First-principles data

| compound | space group | case | method | remark | formation energy [eV] |
|---|---|---|---|---|---|
| TaNbW2S8 | Imm2 | neutral vacant tungsten site, 24-atom cell, from the pure elements | PET-OMat-S (machine-learned potential) | doubtful: it includes the strain energy of another functional's geometry | 6.2 |
| RuGeS | Pmn21 | neutral sulfur interstitial, 24-atom cell, from the pure elements | MACE-MPA-0 (machine-learned potential) | doubtful | 1.4 |
| ordered W0.5Mo0.5Te2 | P-6m2 | neutral hydrogen interstitial, 24-atom cell, from the pure elements | LDA | doubtful: it includes the strain energy of another functional's geometry | 0.2 |
| HgCdSTe | P-4m2 | neutral vacant mercury site, 32-atom cell, from the pure elements | r2SCAN | doubtful | 1.8 |